Simulation summary

| crystal | symmetry | system | theory | remark | result |
|---|---|---|---|---|---|
| Sc4C3 | I-43d | - | Boltzmann equation in r2SCAN | - | share of the lattice thermal conductivity that is tunnelling between modes at 300 K by the Boltzmann equation in r2SCAN 7.31 %; ratio of the best direction's lattice thermal conductivity to the worst's at 300 K by the Boltzmann equation in r2SCAN 1.00; lattice thermal conductivity in its worst direction at 300 K by the Boltzmann equation in r2SCAN 10.58 W/(m K); mean width of the phonons, as a share of their frequency, at 300 K by the Boltzmann equation in r2SCAN 1.03 %; mean lattice thermal conductivity at 300 K by the Boltzmann equation in r2SCAN 10.58 W/(m K); mean lattice thermal conductivity in r2SCAN at 300 K in grains of 50 nm 7.3 W/(m K) |
| BaCu2Al3 | P6/mmm | - | r2SCAN | - | density 4.98 g/cm³; energy above competing phases 96 meV/atom; cohesive energy 3.67 eV/atom; states at Fermi level 0.33 per eV per atom |
| ScPdGe | P-62m | - | phonons alone in r2SCAN, at 300 K | - | mean free path of electrons at 300 K in r2SCAN 3.3 nm |
| ordered Cd0.8Zn0.2S | R3m | (11-20) facet | r2SCAN+rVV10 | - | surface energy 0.54 J/m² |
| Pb2ScSbO6 | C2/c | - | r2SCAN | - | bulk modulus 139 GPa |
| α-Ga2O3 | R-3c | - | strained cells' stresses (r2SCAN) | - | longitudinal modulus, as AMSET was given it 373 GPa |
| MnNiAl | P6_3/mmc | - | r2SCAN | the magnetic order is undecided | net magnetic moment 1.31 μB per atom |
| Sr3GeO | Pnma | - | r2SCAN+rVV10, averaged at 300 K | - | mean hole mass 0.27 mₑ |
| spinel ZnIn2O4 | Fd-3m | - | r2SCAN with the gap of HSE06, with independent particles | - | highest principal refractive index at 633 nm 2.01 |
| Ba3Nb2O8 | R-3 | - | r2SCAN with the gap of HSE06, with independent particles | - | highest principal long-wave refractive index 1.93; energy of the single oscillator that stands for its dispersion 9.9 eV |
| Bi4SnTe7 | P-3m1 | temperature: 600, bands: hse06 | Boltzmann transport at a constant relaxation time (r2SCAN's bands fitted to HSE06's, with spin-orbit coupling) | - | Seebeck coefficient without doping at 600 K 76 μV/K |
| RaTe3O8 | P4_2/m | - | r2SCAN+rVV10 | - | net magnetic moment 0.00 μB per atom |